amorphous InGaZnO$_{4}$, O atom (neighbours Zn at 1.94 Å (which has 4 O), Zn at 2.00 Å (5 O), Zn at 2.03 Å (5 O), In at 2.29 Å (6 O); 3.51 Å from the defect) at an O vacancy holding one H (charge -1; as H on metal; the missing O was bonded to 1 In, 1 Ga and 1 Zn; nearest metals Ga at 1.8 Å, Zn at 2.1 Å, In at 2.6 Å, Zn at 2.7 Å and Zn at 3.3 Å)
functional: r²SCAN
remark: not checked against measurements; a learned potential made the glass; it may ionize in a larger cell; metals trap two of the electrons, and in HSE06 such forms are almost never as stable as charge +1; includes a lasting rearrangement of the glass; without the cell's charged background, about 0.2 eV higher per unit of positive charge; with the core hole its sign may differ
initial-state oxygen 1s core-electron binding energy minus its mean value in the film without defects: -0.94 eV
initial-state chemical shift of the O 1s XPS binding energy from the same atom's defect-free value: -0.77 eV

amorphous In-Ga-Zn oxide (In:Ga:Zn = 2:2:1), O atom (bonded to 1 In, 1 Ga and 2 Zn; 3.92 Å from the defect) at interstitial H (charge +1; as a hydroxyl; nearest metals Ga at 2.3 Å, Zn at 2.6 Å, Ga at 2.9 Å, In at 3.1 Å and Ga at 3.2 Å)
functional: r²SCAN
remark: not checked against measurements; a learned potential made the glass; includes a lasting rearrangement of the glass; without the cell's charged background, about 0.2 eV higher per unit of positive charge; with the core hole its sign may differ
initial-state oxygen 1s core-electron binding energy minus its mean value in the film without defects: 0.10 eV
initial-state chemical shift of the O 1s XPS binding energy from the same atom's defect-free value: 0.00 eV

a-In–Ga–Zn–O with cation ratio In:Ga:Zn = 5:1:3, O atom (bonded to 3 In; 3.00 Å from the defect) (the lower in shift of 2 such) at an O vacancy (charge 0; the missing O was bonded to 3 In and 1 Zn; nearest metals Zn at 1.6 Å, In at 2.0 Å, In at 2.2 Å, In at 2.4 Å and In at 3.6 Å)
functional: r²SCAN
remark: not checked against measurements; a learned potential made the glass; it may ionize in a larger cell; with the core hole its sign may differ
initial-state oxygen 1s core-electron binding energy minus its mean value in the film without defects: -0.88 eV
initial-state chemical shift of the O 1s XPS binding energy from the same atom's defect-free value: 0.01 eV

amorphous In-Ga-Zn oxide (In:Ga:Zn = 2:1:1), O atom (neighbours Ga at 1.85 Å (which has 4 O), Zn at 1.99 Å (4 O), In at 2.12 Å (6 O), In at 2.33 Å (5 O)), defect-free, quenched sample 5
functional: r²SCAN
remark: not checked against measurements; a learned potential made the glass
initial-state oxygen 1s core-electron binding energy minus its mean value in the film without defects: 0.20 eV